Simulation summary

Task: estimate the r2SCAN result for LuMoO4Cl (space group P-1).
Answer: wavenumber of the lowest-lying optical phonon at the Brillouin zone centre (negative if imaginary) 62.76 cm⁻¹, ε∞ (isotropic average) 3.608 and directionally averaged long-wavelength refractive index 1.900

Q: What does PBEsol give for CaTe (space group P6_3/mmc) (+1% strain applied along the [1-100] axis)?
A: The wavenumber of the lowest-lying optical phonon at the Brillouin zone centre (negative if imaginary) is 84.22 cm⁻¹, the average κL at room temperature is 4.826 W m⁻¹ K⁻¹, the κL perpendicular to c at room temperature is 4.503 W m⁻¹ K⁻¹, the c-axis component of the lattice thermal conductivity tensor at room temperature is 5.471 W m⁻¹ K⁻¹ and the directionally averaged lattice thermal conductivity at room temperature without isotope scattering is 4.963 W m⁻¹ K⁻¹.

Task: estimate the HSE06+D3 result for Zn2Ga2S5 (space group P-3m1).
Answer: wavenumber of the lowest-lying optical phonon at the Brillouin zone centre (negative if imaginary) -71.24 cm⁻¹

Q: What does HSE06 give for ScInW2N6 (space group Pm) ((100) plane strained biaxially by -1%)?
A: The wavenumber of the lowest-lying optical phonon at the Brillouin zone centre (negative if imaginary) is 58.52 cm⁻¹.

Q: What does PET-MAD-S 1.6 (machine-learned potential) give for Ca2RhZn3 (space group R-3m)?
A: The wavenumber of the lowest-lying optical phonon at the Brillouin zone centre (negative if imaginary) is 96.61 cm⁻¹.

Q: What does rVV10 give for RuO4 (space group I-42m) (at 1.5 GPa)?
A: The wavenumber of the lowest-lying optical phonon at the Brillouin zone centre (negative if imaginary) is 117.5 cm⁻¹.

Task: estimate the PBEsol result for MgZnSi2P4 (space group I-4).
Answer: wavenumber of the lowest-lying optical phonon at the Brillouin zone centre (negative if imaginary) 100.5 cm⁻¹

Task: estimate the PBEsol result for Al4AsSbBi2 (space group P2/m) (at 2 GPa).
Answer: wavenumber of the lowest-lying optical phonon at the Brillouin zone centre (negative if imaginary) -34.61 cm⁻¹

Task: estimate the PBEsol result for Ag3Cd2BiO6 (space group C2/m) (-1% biaxial strain in the (010) plane).
Answer: wavenumber of the lowest-lying optical phonon at the Brillouin zone centre (negative if imaginary) 31.02 cm⁻¹

Task: estimate the LDA result for Tl4BiSb3 (space group I4/mmm).
Answer: wavenumber of the lowest-lying optical phonon at the Brillouin zone centre (negative if imaginary) -67.75 cm⁻¹

Q: What does PET-OMat-S+D3(BJ) (machine-learned potential) give for BiInS3 (space group Cmc2_1)?
A: The wavenumber of the lowest-lying optical phonon at the Brillouin zone centre (negative if imaginary) is 25.16 cm⁻¹.

Task: estimate the PBEsol result for Pd3Ge2 (space group P-3m1).
Answer: wavenumber of the lowest-lying optical phonon at the Brillouin zone centre (negative if imaginary) 69.82 cm⁻¹

Task: estimate the r2SCAN result for MnPd2PtO6 (space group Cmmm) (+1.5% biaxial strain in (001), no Poisson relaxation).
Answer: wavenumber of the lowest-lying optical phonon at the Brillouin zone centre (negative if imaginary) 105.3 cm⁻¹

Q: What does PET-OMAD-S (machine-learned potential) give for Sr2BaBN3 (space group P4/mmm)?
A: The wavenumber of the lowest-lying optical phonon at the Brillouin zone centre (negative if imaginary) is 60.08 cm⁻¹.

Task: estimate the HSE06+D3 result for alpha-N (space group Pa-3) (remark: doubtful: the result may have an error that comes from the set-up or the analysis).
Answer: wavenumber of the lowest-lying optical phonon at the Brillouin zone centre (negative if imaginary) -34.49 cm⁻¹

Task: estimate the PET-OMat-S (machine-learned potential) result for delta-WN (space group P-6m2).
Answer: wavenumber of the lowest-lying optical phonon at the Brillouin zone centre (negative if imaginary) 328.2 cm⁻¹

Task: estimate the PBEsol result for InAl2NP2 (space group P3m1) (at 8 GPa).
Answer: wavenumber of the lowest-lying optical phonon at the Brillouin zone centre (negative if imaginary) 57.07 cm⁻¹, average κL at room temperature 27.49 W m⁻¹ K⁻¹, κL perpendicular to c at room temperature 32.01 W m⁻¹ K⁻¹, c-axis component of the lattice thermal conductivity tensor at room temperature 18.46 W m⁻¹ K⁻¹ and directionally averaged lattice thermal conductivity at room temperature without isotope scattering 27.54 W m⁻¹ K⁻¹

Q: What does HSEsol+SOC give for AuIn (space group P6_3/mmc)?
A: The wavenumber of the lowest-lying optical phonon at the Brillouin zone centre (negative if imaginary) is 64.54 cm⁻¹.

Q: What does SevenNet-l3i5 (machine-learned potential) give for Hf4CO3 (space group Pm-3m)?
A: The wavenumber of the lowest-lying optical phonon at the Brillouin zone centre (negative if imaginary) is -110.5 cm⁻¹.

Q: What does HSE06 give for Nb2GaAl3 (space group R-3m) (at 6 GPa)?
A: The wavenumber of the lowest-lying optical phonon at the Brillouin zone centre (negative if imaginary) is 104.4 cm⁻¹.

Task: estimate the PBEsol result for Ti2InC MAX phase (-1.5% strain applied along the [0001] axis).
Answer: wavenumber of the lowest-lying optical phonon at the Brillouin zone centre (negative if imaginary) 70.66 cm⁻¹

Task: estimate the PBEsol result for Sc2NiAl (space group Pmm2).
Answer: wavenumber of the lowest-lying optical phonon at the Brillouin zone centre (negative if imaginary) 87.06 cm⁻¹

Q: What does MACE-MPA-0 (machine-learned potential) give for Ta2BeCo3 (space group R-3m)?
A: The wavenumber of the lowest-lying optical phonon at the Brillouin zone centre (negative if imaginary) is 71.73 cm⁻¹.

Task: estimate the PBEsol result for Ca2Ti2SnSiO10 (space group C2) (+2.25% biaxial strain in the (010) plane, other dimensions held).
Answer: wavenumber of the lowest-lying optical phonon at the Brillouin zone centre (negative if imaginary) -202.6 cm⁻¹